Q: What does LAK on r2SCAN geometries give for a Zn atom (bonded to 4 O; 3.16 Å from the defect) at an O vacancy holding one H (charge -1; as H on metal; the missing O was bonded to 5 Zn; nearest metals Zn at 2.0 Å, Zn at 2.0 Å, Zn at 2.2 Å, Zn at 2.4 Å and Zn at 2.5 Å) in amorphous Ga-Zn-O with Ga:Zn = 1:5 (remark: such values missed their lab check; a learned potential made the glass; it may ionize in a larger cell; metals trap two of the electrons, and in HSE06 such forms are almost never as stable as charge +1)?
A: The ⁶⁷Zn NMR quadrupolar coupling parameter C_Q is -12.2 MHz.

Task: estimate the r²SCAN result for a Zn atom (bonded to 3 O; to 4 O without the defect; 2.11 Å from the defect) at an O vacancy holding one H (charge -1; as H on metal; the missing O was bonded to 1 Ga and 3 Zn; nearest metals Zn at 1.3 Å, Ga at 1.7 Å, Zn at 2.0 Å, Zn at 2.1 Å and Zn at 3.2 Å) in amorphous Ga-Zn oxide (Ga:Zn = 1:2) (remark: such values missed their lab check; a learned potential made the glass; it may ionize in a larger cell; metals trap two of the electrons, and in HSE06 such forms are almost never as stable as charge +1).
Answer: ⁶⁷Zn NMR quadrupolar coupling parameter C_Q 42.7 MHz and quadrupole asymmetry parameter η 0.79

Task: estimate the LAK on r2SCAN geometries result for a Zn atom (bonded to 4 O; 3.40 Å from the defect) at an O vacancy (charge 0; the missing O was bonded to 1 In and 3 Zn; nearest metals Zn at 1.6 Å, Zn at 1.8 Å, Zn at 1.8 Å, In at 2.6 Å and Zn at 3.1 Å) in amorphous In-Zn-O with In:Zn = 1:3 (remark: such values missed their lab check; a learned potential made the glass).
Answer: ⁶⁷Zn NMR quadrupolar coupling parameter C_Q -12.9 MHz

Task: estimate the HSE06 on r2SCAN geometries result for a Zn atom (bonded to 4 O; 2.97 Å from the defect) at interstitial H (charge +1; as a hydroxyl; nearest metals Zn at 2.3 Å, Zn at 2.4 Å, Zn at 2.8 Å, Zn at 2.8 Å and Zn at 2.8 Å) in amorphous In-Zn-O with In:Zn = 1:5 (remark: such values missed their lab check; a learned potential made the glass).
Answer: ⁶⁷Zn NMR quadrupolar coupling parameter C_Q 12.6 MHz

Task: estimate the LAK on r2SCAN geometries result for a Zn atom (bonded to 4 O; 3.73 Å from the defect) at an O vacancy (charge 0; the missing O was bonded to 1 Ga and 2 Zn; nearest metals Zn at 1.3 Å, Ga at 1.6 Å, Ga at 2.8 Å, Zn at 2.9 Å and Zn at 3.4 Å) in amorphous oxide with a metal composition of In:Ga:Zn = 1:3:6 (remark: such values missed their lab check; a learned potential made the glass).
Answer: ⁶⁷Zn NMR quadrupolar coupling parameter C_Q 32.6 MHz

Task: estimate the LAK on r2SCAN geometries result for a Zn atom (bonded to 4 O; 3.90 Å from the defect) at an O vacancy (charge 0; the missing O was bonded to 2 Ga and 1 Zn; nearest metals Zn at 1.4 Å, Ga at 1.7 Å, Ga at 3.0 Å, Ga at 3.1 Å and Ga at 3.4 Å) in amorphous Ga-Zn-O with Ga:Zn = 1:1 (remark: such values missed their lab check; a learned potential made the glass).
Answer: ⁶⁷Zn NMR quadrupolar coupling parameter C_Q 36.3 MHz